| Compound | Space group | System | Theory | Result |
|---|---|---|---|---|
| Rh | Fm-3m, cubic | cleavage along a (111) plane doped with Mg at Rh sites, 4.0 Mg atoms/nm² (1 per 4 primitive surface cells), charge-neutral supercell, cleaved between atomic layers 2.19 Å apart | r2SCAN | unrelaxed E_sep (opening δ = 2.2 Å) 4.085 J/m^2; decohesion energy for complete rigid separation 4.423 J/m^2 |
| Al | Fm-3m, cubic | cleavage along a (111) plane doped with Nb at Al sites, 3.63 Nb atoms/nm² (1 per 4 primitive surface cells), charge-neutral supercell, cleaved between atomic layers 2.30 Å apart | r2SCAN | unrelaxed E_sep (opening δ = 0.25 Å) 0.160 J/m^2; unrelaxed E_sep (opening δ = 0.45 Å) 0.436 J/m^2; unrelaxed E_sep (opening δ = 0.52 Å) 0.543 J/m^2; unrelaxed E_sep (opening δ = 0.65 Å) 0.741 J/m^2; unrelaxed E_sep (opening δ = 0.9 Å) 1.084 J/m^2; unrelaxed E_sep (opening δ = 1.4 Å) 1.576 J/m^2 |
| Cu | Fm-3m, cubic | cleavage along a (111) plane doped with Al at Cu sites, 4.52 Al atoms/nm² (1 per 4 primitive surface cells), charge-neutral supercell, cleaved between atomic layers 2.06 Å apart | r2SCAN | unrelaxed E_sep (opening δ = 0.25 Å) 0.284 J/m^2; unrelaxed E_sep (opening δ = 0.45 Å) 0.696 J/m^2; unrelaxed E_sep (opening δ = 0.65 Å) 1.123 J/m^2; unrelaxed E_sep (opening δ = 0.9 Å) 1.594 J/m^2; unrelaxed E_sep (opening δ = 1.4 Å) 2.256 J/m^2; unrelaxed E_sep (opening δ = 2.2 Å) 2.759 J/m^2 |
| Ru | P6_3/mmc, hexagonal | cleavage along a (0001) plane doped with Si at Ru sites, 3.95 Si atoms/nm² (1 per 4 primitive surface cells), charge-neutral supercell, cleaved between atomic layers 2.13 Å apart | r2SCAN | decohesion energy for complete rigid separation 5.186 J/m^2 |
| Co | P63/mmc | cleavage through a sheet of Sn on Co sites in the (0001) plane, 4.78 Sn per nm² or 1 per 4 primitive cells of the plane, neutral cell, cut between atomic planes 1.98 Å apart | PBEsol | unrelaxed E_sep (opening δ = 0.25 Å) 0.368 J/m^2; unrelaxed E_sep (opening δ = 0.45 Å) 0.923 J/m^2; unrelaxed E_sep (opening δ = 0.51 Å) 1.104 J/m^2; unrelaxed E_sep (opening δ = 0.65 Å) 1.521 J/m^2; unrelaxed E_sep (opening δ = 0.9 Å) 2.196 J/m^2; unrelaxed E_sep (opening δ = 1.4 Å) 3.155 J/m^2 |
| HfSi2 | Cmcm, orthorhombic | cleavage along the (001) plane, C49 structure, axes c < a < b, cut between atomic planes 1.82 Å apart, with Hf and Si outermost on both sides | r2SCAN | unrelaxed E_sep (opening δ = 0.15 Å) 0.126 J/m^2; unrelaxed E_sep (opening δ = 0.3 Å) 0.446 J/m^2; unrelaxed E_sep (opening δ = 0.45 Å) 0.879 J/m^2; unrelaxed E_sep (opening δ = 0.52 Å) 1.098 J/m^2; unrelaxed E_sep (opening δ = 0.6 Å) 1.347 J/m^2; unrelaxed E_sep (opening δ = 0.8 Å) 1.910 J/m^2 |
| RhAl | Pm-3m, cubic | cleavage along the (110) plane, cleavage across an interplanar gap of 2.10 Å, exposing Rh and Al atoms on each side | r2SCAN | unrelaxed E_sep (opening δ = 1.05 Å) 2.575 J/m^2; unrelaxed E_sep (opening δ = 1.4 Å) 3.178 J/m^2; unrelaxed E_sep (opening δ = 1.9 Å) 3.713 J/m^2; unrelaxed E_sep (opening δ = 2.6 Å) 4.059 J/m^2; unrelaxed E_sep (opening δ = 3.6 Å) 4.205 J/m^2; decohesion energy for complete rigid separation 4.244 J/m^2 |